Computed values

DFT-HSE06 gives germanium at the arsenic position in luzonite Ga0.75Al0.25As [No. 215] (atomically ordered alloy) a shortest Ge–Ga separation, defect charge 0 of 2.42 Å and a Ge off-site displacement, q = 0 of 0.08 Å.